Calculated properties

Calculations on Li3AlSiO5 (No. 33) (temperature: 300 K) with DFT (r2SCAN) yield a lattice thermal conductivity κ_L of an individual 100 nm crystallite along the a axis of 8.1 W m⁻¹ K⁻¹, a b-axis lattice thermal conductivity of a single 100 nm grain of 5.9 W m⁻¹ K⁻¹ and a c-axis lattice thermal conductivity of a single 100 nm grain of 11 W m⁻¹ K⁻¹.

Calculations on BaGe2P2 (No. 105) (temperature: 600 K) with DFT (r2SCAN) yield a lattice thermal conductivity κ_L of an individual 100 nm crystallite along the a axis of 0.82 W m⁻¹ K⁻¹, a b-axis lattice thermal conductivity of a single 100 nm grain of 0.82 W m⁻¹ K⁻¹ and a c-axis lattice thermal conductivity of a single 100 nm grain of 0.77 W m⁻¹ K⁻¹.